Simulation summary

Formula, Symmetry, Case, Functional, Remark, Result, experimental value
SrHgPI, Pmm2, -, MACE-MPA-0 (machine-learned potential), -, atomic volume 36 Å³/atom, -
TaAl, P4/mmm, -, PBE, doubtful, mean density of states in a window of roughly ±0.2 eV centred on EF 0.370 states/eV per atom, -
SnMoSe4, P-6m2, under an applied pressure of 6 GPa, r2SCAN, -, electronic density of states at the Fermi level N(EF) 0.280 states/eV per atom, -
AgWO3, Pm-3m, -, PBEsol, -, compression modulus 241 GPa, -
2H-CdI2, -, -, rVV10, -, compression modulus 21 GPa, "bulk modulus = 18.04 GPa (CdI2 type, 298 K, isothermal, Hill average of single-crystal elastic constants, Brillouin scattering)"
Sn3Ge5S4Se4, -, "sheet, +2% biaxial strain in its plane", PBEsol, -, mean nearest-neighbour (NN) spacing 2.513 Å; thickness excluding van der Waals radii 8.098 Å; shortest S–neighbor distance in the first coordination shell 2.384 Å; first-shell S bond distance (max.) 2.706 Å, -
MgGeN2, P3m1, +3% biaxial strain parallel to (0001), PBEsol, -, frequency of the lowest Γ-point optical mode (negative values denote imaginary frequencies) 165.5 cm-1, -
HfSn3S7Se, P3m1, under an applied pressure of 4.5 GPa, PBE+D3(BJ), -, atomic volume 21 Å³/atom, -
LiMg2Mn3O8, R3m, -1.2% biaxial strain in the (0001) plane, PBEsol, -, a 5.659 Å; c lattice constant 14.63 Å; density 4.277 g/cm3; mean nearest-neighbour (NN) spacing 1.912 Å; shortest Mn–neighbor distance in the first coordination shell 1.885 Å; first-shell Mn bond distance (max.) 1.952 Å, -
LaI2, -, sheet, MACE-MPA-0 (machine-learned potential), -, frequency of the lowest Γ-point optical mode (negative values denote imaginary frequencies) 65.17 cm-1, -
Ce3ZrO8, C2/m, -, PBEsol, -, a 12.42 Å; b lattice parameter 3.772 Å; c lattice constant 6.512 Å; density 7.066 g/cm3; mean nearest-neighbour (NN) spacing 2.253 Å; β (conventional cell) 99.90 deg, -
Hf5TaC4, P3m1, -, PET-OMat-S (machine-learned potential), -, frequency of the lowest Γ-point optical mode (negative values denote imaginary frequencies) -33.39 cm-1, -